Computed values

compound, system, functional, remark, BE(Mo 3d5/2) relative to the Fermi edge with single-line experimental calibration [eV], binding energy offset of the molybdenum 3d5/2 photoemission peak from the substrate's own peak [eV]
0.5 ML O(3-fold hollow)/Mo(110)-(2×1), "surface Mo atom (bonded to O, H and 10 Mo, and to F of the adsorbate; 1.2 Å below the adsorbate-free surface's top heavy atom) beside reacted HF (split into F (on Mo) and H (on Mo)), coverage 0.89 per nm²", RPBE ΔSCF on r2SCAN+rVV10 geometries, "its lab check passed, but had no case like this; other products may be lower", 228.07, 0.17